Calculated properties

r2SCAN+rVV10 predicts that Y$_4$PTe$_3$ (space group Cmmm, No. 65) has a mean Bader basin volume (Y) of 16.7 Å³, a mean Bader basin volume (P) of 32.5 Å³ and a mean Bader basin volume (Te) of 40.2 Å³. DFT-r2SCAN gives La$_3$RuC$_4$ (lanthanum ruthenium carbide) (space group C2/m, No. 12) a mean Bader basin volume (La) of 21.8 Å³, a mean Bader basin volume (Ru) of 21.1 Å³ and a mean Bader basin volume (C) of 13.9 Å³. DFT-r2SCAN predicts that Ca$_3$Ta$_3$WN$_8$ (calcium tantalum tungsten nitride) (space group R$\bar{3}$m, No. 166) has a mean Bader basin volume (Ca) of 11.5 Å³, a mean Bader basin volume (Ta) of 10.4 Å³, a mean Bader basin volume (W) of 10.6 Å³ and a mean Bader basin volume (N) of 13.9 Å³. DFT-r2SCAN predicts that KEuPd4 (space group F-43m) has a mean Bader basin volume (K) of 16.1 Å³, a mean Bader basin volume (Eu) of 19.4 Å³ and a mean Bader basin volume (Pd) of 20.5 Å³. DFT-r2SCAN gives Li$_3$AgCl$_4$ (lithium silver chloride) (space group Pmn2$_1$, No. 31) a mean Bader basin volume (Li) of 3.6 Å³, a mean Bader basin volume (Ag) of 23.8 Å³ and a mean Bader basin volume (Cl) of 34.9 Å³. DFT-r2SCAN predicts that Ti$_2$TaB (titanium tantalum boride) (space group Cmcm, No. 63) has a mean Bader basin volume (Ti) of 10.7 Å³, a mean Bader basin volume (Ta) of 21.0 Å³ and a mean Bader basin volume (B) of 14.3 Å³. DFT-r2SCAN predicts that Mg$_2$InTaO$_6$ (magnesium indium tantalum oxide) (space group R3, No. 146) has a mean Bader basin volume (Mg) of 4.7 Å³, a mean Bader basin volume (In) of 11.7 Å³, a mean Bader basin volume (Ta) of 9.1 Å³ and a mean Bader basin volume (O) of 13.6 Å³. DFT-r2SCAN gives forsterite (dimagnesium silicate) (space group Pnma, No. 62) a mean Bader basin volume (Mg) of 4.7 Å³, a mean Bader basin volume (Si) of 2.8 Å³ and a mean Bader basin volume (O) of 15.0 Å³. DFT-r2SCAN predicts that Ti$_2$ReOs intermetallic (space group Fm$\bar{3}$m, No. 225) has a mean Bader basin volume (Ti) of 8.8 Å³, a mean Bader basin volume (Re) of 20.2 Å³ and a mean Bader basin volume (Os) of 21.3 Å³. DFT-r2SCAN gives Ag$_3$In$_2$Ga$_2$ intermetallic (space group C2/m, No. 12) a mean Bader basin volume (Ag) of 20.0 Å³, a mean Bader basin volume (In) of 21.7 Å³ and a mean Bader basin volume (Ga) of 18.8 Å³. DFT-r2SCAN predicts that ZnAuF$_6$ (zinc gold fluoride) (space group R$\bar{3}$, No. 148) has a mean Bader basin volume (Zn) of 8.4 Å³, a mean Bader basin volume (Au) of 13.1 Å³ and a mean Bader basin volume (F) of 13.6 Å³. DFT-r2SCAN predicts that La$_2$AgAu$_3$ intermetallic (space group Imm2, No. 44) has a mean Bader basin volume (La) of 22.9 Å³, a mean Bader basin volume (Ag) of 24.4 Å³ and a mean Bader basin volume (Au) of 27.4 Å³. DFT-r2SCAN predicts that Mn$_2$Pd$_5$As (manganese palladium arsenide) (space group Pbam, No. 55) has a mean Bader basin volume (Mn) of 11.0 Å³, a mean Bader basin volume (Pd) of 16.6 Å³ and a mean Bader basin volume (As) of 15.2 Å³. r2SCAN+rVV10 predicts that Na$_2$PaPuSe$_4$ (sodium protactinium plutonium selenide) (space group P2/m, No. 10) has a mean Bader basin volume (Na) of 9.5 Å³, a mean Bader basin volume (Pa) of 22.1 Å³, a mean Bader basin volume (Pu) of 22.0 Å³ and a mean Bader basin volume (Se) of 36.4 Å³. r2SCAN+rVV10 predicts that GeSeS (space group P2$_1$/c, No. 14) has a mean Bader basin volume (Ge) of 14.1 Å³, a mean Bader basin volume (Se) of 33.1 Å³ and a mean Bader basin volume (S) of 30.0 Å³. DFT-r2SCAN gives YPd$_3$Zn$_2$ intermetallic (space group P6$_3$/mmc, No. 194) a mean Bader basin volume (Y) of 14.8 Å³, a mean Bader basin volume (Pd) of 19.8 Å³ and a mean Bader basin volume (Zn) of 13.5 Å³. r2SCAN+U gives K2RhNp3O12 (space group P1) a mean Bader basin volume (K) of 22.2 Å³, a mean Bader basin volume (Rh) of 10.8 Å³, a mean Bader basin volume (Np) of 14.4 Å³ and a mean Bader basin volume (O) of 15.9 Å³. r2SCAN+U predicts that Li$_2$NiCoF$_6$ (lithium nickel cobalt fluoride) (space group R3, No. 146) has a mean Bader basin volume (Li) of 2.9 Å³, a mean Bader basin volume (Ni) of 8.8 Å³, a mean Bader basin volume (Co) of 9.2 Å³ and a mean Bader basin volume (F) of 13.0 Å³. DFT-r2SCAN gives Zr$_2$TiAs$_2$ (zirconium titanium arsenide) (space group P4/mbm, No. 127) a mean Bader basin volume (Zr) of 15.7 Å³, a mean Bader basin volume (Ti) of 14.2 Å³ and a mean Bader basin volume (As) of 23.1 Å³. DFT-r2SCAN predicts that yttrium monoaluminate (space group Cmcm, No. 63) has a mean Bader basin volume (Y) of 12.4 Å³, a mean Bader basin volume (Al) of 3.7 Å³ and a mean Bader basin volume (O) of 16.0 Å³. r2SCAN+rVV10 predicts that K$_2$YbCdAs$_2$ (potassium ytterbium cadmium arsenide) (space group P$\bar{4}$m2, No. 115) has a mean Bader basin volume (K) of 23.9 Å³, a mean Bader basin volume (Yb) of 17.9 Å³, a mean Bader basin volume (Cd) of 23.9 Å³ and a mean Bader basin volume (As) of 41.6 Å³. DFT-r2SCAN gives Y3MnInS7 (space group P63) a mean Bader basin volume (Y) of 14.8 Å³, a mean Bader basin volume (Mn) of 11.0 Å³, a mean Bader basin volume (In) of 16.6 Å³ and a mean Bader basin volume (S) of 26.9 Å³. DFT-r2SCAN gives YSc$_2$Ru intermetallic (space group P4/mmm, No. 123) a mean Bader basin volume (Y) of 31.6 Å³, a mean Bader basin volume (Sc) of 14.7 Å³ and a mean Bader basin volume (Ru) of 29.8 Å³. DFT-r2SCAN predicts that CaRhAs (calcium rhodium arsenide) (space group I4/mmm, No. 139) has a mean Bader basin volume (Ca) of 13.8 Å³, a mean Bader basin volume (Rh) of 17.8 Å³ and a mean Bader basin volume (As) of 27.2 Å³.